When CoAl₂Se₄ in R3̄m is calculated with r²SCAN+rVV10, the electric field gradient Vzz at Co is 9.28 ×10²¹ V/m², the EFG asymmetry parameter η at the Co site is 0.43, the magnitude of the Co quadrupole coupling constant is 94.2 MHz, the highest Co NQR frequency is 19.8 MHz, the electric field gradient Vzz at Al is -2.30 ×10²¹ V/m² and the EFG asymmetry parameter η at the Al site is 0.01.
When Na₂Ba₃Pd in Cmmm is calculated with DFT (r2SCAN), the electric field gradient Vzz at Na is 0.08 ×10²¹ V/m², the EFG asymmetry parameter η at the Na site is 0.91, the magnitude of the Na quadrupole coupling constant is 0.192 MHz and the highest Na NQR frequency is 0.108 MHz.
We ran r²SCAN+rVV10 on Rb₂Ga₂P₂S₉ in Pmn2₁ and found that its electric field gradient Vzz at Ga is -4.67 ×10²¹ V/m², its EFG asymmetry parameter η at the Ga site is 0.92, its magnitude of the Ga quadrupole coupling constant is 19.3 MHz and its highest Ga NQR frequency is 10.9 MHz.
We ran r²SCAN+rVV10 on Ba₂Cu₂PuSe₅ in C2/m and found that its electric field gradient Vzz at Ba is 4.78 ×10²¹ V/m², its EFG asymmetry parameter η at the Ba site is 0.80, its magnitude of the Ba quadrupole coupling constant is 27.3 MHz, its highest Ba NQR frequency is 15.0 MHz, its electric field gradient Vzz at Cu is -1.73 ×10²¹ V/m² and its EFG asymmetry parameter η at the Cu site is 0.76.
We ran DFT (r2SCAN) on LaPtCuGa5 in Imm2 and found that its electric field gradient Vzz at La is 9.23 ×10²¹ V/m², its EFG asymmetry parameter η at the La site is 0.29, its magnitude of the La quadrupole coupling constant is 46.0 MHz, its highest La NQR frequency is 9.76 MHz, its electric field gradient Vzz at Cu is 1.93 ×10²¹ V/m² and its EFG asymmetry parameter η at the Cu site is 0.09.
We ran DFT (r2SCAN) on La₄PdGe₂ in I4̄2d and found that its electric field gradient Vzz at La is -7.46 ×10²¹ V/m², its EFG asymmetry parameter η at the La site is 0.36, its magnitude of the La quadrupole coupling constant is 37.2 MHz, its highest La NQR frequency is 7.86 MHz, its electric field gradient Vzz at Pd is -19.7 ×10²¹ V/m² and its EFG asymmetry parameter η at the Pd site is 0.00.
When Ag₂NiF₆ in P4₂/mnm is calculated with r²SCAN+U, the electric field gradient Vzz at Ag is 20.4 ×10²¹ V/m², the EFG asymmetry parameter η at the Ag site is 0.18, the electric field gradient Vzz at Ni is -5.35 ×10²¹ V/m², the EFG asymmetry parameter η at the Ni site is 0.25, the magnitude of the Ni quadrupole coupling constant is 21.0 MHz and the highest Ni NQR frequency is 10.6 MHz.
When Ba₂SnSe₃F₂ in Pnma is calculated with r²SCAN+rVV10, the electric field gradient Vzz at Ba is 4.98 ×10²¹ V/m², the EFG asymmetry parameter η at the Ba site is 0.11, the magnitude of the Ba quadrupole coupling constant is 28.4 MHz, the highest Ba NQR frequency is 14.2 MHz, the electric field gradient Vzz at Sn is -13.0 ×10²¹ V/m² and the EFG asymmetry parameter η at the Sn site is 0.27.
We ran DFT (r2SCAN) on Sc₆MgIn₅ in Immm and found that its electric field gradient Vzz at Mg is -0.06 ×10²¹ V/m², its EFG asymmetry parameter η at the Mg site is 0.51, its magnitude of the Mg quadrupole coupling constant is 0.300 MHz and its highest Mg NQR frequency is 0.086 MHz.
We ran DFT (r2SCAN) on SrGaTeO₆ in P3̄1c and found that its electric field gradient Vzz at Sr is -4.54 ×10²¹ V/m², its EFG asymmetry parameter η at the Sr site is 0.00, its magnitude of the Sr quadrupole coupling constant is 33.5 MHz, its highest Sr NQR frequency is 5.59 MHz, its electric field gradient Vzz at Ga is 1.62 ×10²¹ V/m² and its EFG asymmetry parameter η at the Ga site is 0.00.
We ran DFT (r2SCAN) on Pd₅GaTe in P4/mmm and found that its electric field gradient Vzz at Ga is -1.50 ×10²¹ V/m², its EFG asymmetry parameter η at the Ga site is 0.00, its magnitude of the Ga quadrupole coupling constant is 6.20 MHz, its highest Ga NQR frequency is 3.10 MHz, its electric field gradient Vzz at Te is 5.12 ×10²¹ V/m² and its EFG asymmetry parameter η at the Te site is 0.00.
When NbPd₆Pt₂ in C2/m is calculated with DFT (r2SCAN), the electric field gradient Vzz at Nb is 3.02 ×10²¹ V/m², the EFG asymmetry parameter η at the Nb site is 0.43, the magnitude of the Nb quadrupole coupling constant is 23.3 MHz and the highest Nb NQR frequency is 3.83 MHz.